Calculated properties

HSE gives a Sr_{Al} center in AlN (aluminium nitride) (charge +1, spin 1, about Cs symmetry, nucleus: Al with 4 N at 1.85 to 1.94 Å, 1.94 Å from the atom with the most spin, mean of 2 alike) (remark: the isotropic part lacks core polarization) a principal ²⁷Al hyperfine value (smallest in size) of -9.34 MHz, a principal ²⁷Al hyperfine value (middle in size) of -10.4 MHz and a principal ²⁷Al hyperfine value (largest in size) of -10.7 MHz.
HSE predicts that the F_{O}–C_{O} complex in corundum (aluminum(III) oxide) (charge +1, spin 1, about C1 symmetry, nucleus: Al with 5 O at 1.82 to 2.09 Å and 1 C at 2.10 Å, 2.1 Å from the atom with the most spin) (remark: the ground state is unsure; the isotropic part lacks core polarization) has a principal ²⁷Al hyperfine value (smallest in size) of 24.8 MHz, a principal ²⁷Al hyperfine value (middle in size) of 25.0 MHz and a principal ²⁷Al hyperfine value (largest in size) of 41.2 MHz.
HSE gives the In_{Sn}–Al_{Sn} complex in rutile tin(IV) oxide in P4_2/mnm (charge -1, spin 1/2, about Cs symmetry, nucleus: Al with 6 O at 1.86 to 2.06 Å, part of the defect, 2.06 Å from the atom with the most spin) (remark: the isotropic part lacks core polarization) a principal ²⁷Al hyperfine value (smallest in size) of -12.3 MHz, a principal ²⁷Al hyperfine value (middle in size) of -15.2 MHz and a principal ²⁷Al hyperfine value (largest in size) of -15.5 MHz.